r2SCAN gives La3BeSbS7 (P63) (at 300 K) a cubic-to-harmonic force ratio in percent at classical thermal displacements of 19, a four-phonon percentage of the total scattering rate of heat-carrying phonons of 5 and a coherence contribution to lattice thermal conductivity in percent of 18.
r2SCAN predicts that enargite-type copper thiophosphate (calculated at 300 K) has a cubic-to-harmonic force ratio in percent at classical thermal displacements of 22, a four-phonon percentage of the total scattering rate of heat-carrying phonons of 14 and a coherence contribution to lattice thermal conductivity in percent of 3.
r2SCAN gives HgCuAgSiS4 (No. 82) (calculated at 300 K) a cubic-to-harmonic force ratio in percent at classical thermal displacements of 22, a four-phonon percentage of the total scattering rate of heat-carrying phonons of 30 and a coherence contribution to lattice thermal conductivity in percent of 19.
r2SCAN+U gives ilmenite-type MnNiO3 (No. 148) (calculated at 600 K) a cubic-to-harmonic force ratio in percent at classical thermal displacements of 18, a four-phonon percentage of the total scattering rate of heat-carrying phonons of 7 and a coherence contribution to lattice thermal conductivity in percent of 4.
r2SCAN gives VUSe3 (No. 62) (calculated at 600 K) a cubic-to-harmonic force ratio in percent at classical thermal displacements of 25, a four-phonon percentage of the total scattering rate of heat-carrying phonons of 25 and a coherence contribution to lattice thermal conductivity in percent of 22.
r2SCAN predicts that SrLiAs (No. 62) (calculated at 300 K) has a cubic-to-harmonic force ratio in percent at classical thermal displacements of 17, a four-phonon percentage of the total scattering rate of heat-carrying phonons of 13 and a coherence contribution to lattice thermal conductivity in percent of 6.
r2SCAN predicts that niobium dioxide (NbO2) (No. 88) (calculated at 300 K) has a cubic-to-harmonic force ratio in percent at classical thermal displacements of 15, a four-phonon percentage of the total scattering rate of heat-carrying phonons of 3 and a coherence contribution to lattice thermal conductivity in percent of 8.
r2SCAN predicts that sodium cadmium phosphate (NaCdPO4) (No. 62) (calculated at 300 K) has a cubic-to-harmonic force ratio in percent at classical thermal displacements of 14, a four-phonon percentage of the total scattering rate of heat-carrying phonons of 9 and a coherence contribution to lattice thermal conductivity in percent of 13.